Computed values

silicon-nitrogen-hydrogen glass (70 at.% Si, 14 at.% N and 16 at.% H, 2.475 g/cm3)
functional: r2SCAN+rVV10
remark: a learned potential made the glass
E: 118.744 GPa
average atomic coordination: 3.853
mean bond length: 2.178 Å
formation energy: -0.021 eV atom⁻¹
pressure P: 4.141 GPa

O-La glass (40 at.% La, balance O), Sr substituting for La (Sr_{La}), site-averaged
functional: DFT-HSE06
remark: this method missed its lab check; a learned potential made the glass; only 1 of 6 sites gave a value
vertical charge transition level above the VBM, charge -1 to 0: -0.15 eV
vertical charge transition level below the CBM, charge -1 to 0: 4.82 eV

Y₀.₃₈Zn₀.₃₆Si₀.₂₆O₁.₄₅ glass
functional: r2SCAN+rVV10
remark: a learned potential made the glass; this method failed its lab check; its conductivities tend to be low
Allen-Feldman thermal conductivity at 600 K: 0.847 W m-1 K-1

amorphous Zr54Cu28Al18
functional: DFT-r2SCAN
remark: a learned potential made the glass; this method failed its lab check
total thermal conductivity κ_tot at 600 K: 8.87 W m-1 K-1

InZnGaOx glass (In:Zn:Ga = 38:36:26)
functional: r2SCAN+rVV10
remark: a learned potential made the glass; this method failed its lab check; its conductivities tend to be low
Allen-Feldman thermal conductivity at 100 K: 0.452 W m-1 K-1
Allen-Feldman thermal conductivity at 150 K: 0.586 W m-1 K-1
Allen-Feldman thermal conductivity at 200 K: 0.677 W m-1 K-1
Allen-Feldman thermal conductivity at 250 K: 0.739 W m-1 K-1
Allen-Feldman thermal conductivity at 400 K: 0.833 W m-1 K-1
Allen-Feldman thermal conductivity at 500 K: 0.861 W m-1 K-1

zirconium hafnium oxide glass (Zr₀.₈Hf₀.₂O₂)
functional: r2SCAN with HSE06's shift
remark: a learned potential made the glass
calculated Tauc gap: 5.135 eV
refractive index at 633 nm: 2.178

amorphous Sb25As5Te45S25
functional: r2SCAN+rVV10
remark: a learned potential made the glass; this method failed its lab check; its conductivities tend to be low
Allen-Feldman thermal conductivity at 300 K: 0.153 W m-1 K-1
heat diffusivity at 300 K: 0.123 mm²/s

O-La-Al glass (20 at.% La and 20 at.% Al, balance O), Si substituting for Al (Si_{Al})
functional: DFT-HSE06
remark: this method failed its lab check; a learned potential made the glass; the carrier often lies away from the defect
SD of the (+1/0) level above EV over sites: 0.19 eV
SD of the (0/-1) level above EV over sites: 0.51 eV